willemite-II silicon nitride in I4̄3d, no. 220 / PBE+D3 / energy relative to the P63/m structure 81.83 meV/atom